Simulation summary

Pb7S4Se3 in R-3m, R-3m order with 14% unlike pairs; PBE; ΔEf -0.63 eV per atom
Mn2PBr in P3m1; rVV10; ΔEf -0.18 eV per atom
PbWS3Se in P3m1; SevenNet-l3i5 (machine-learned potential) (remark: doubtful: it includes the strain energy of another functional's geometry); ΔEf -0.13 eV per atom
In₄PAsSb₂ in #160; PBEsol; ΔEf -0.09 eV per atom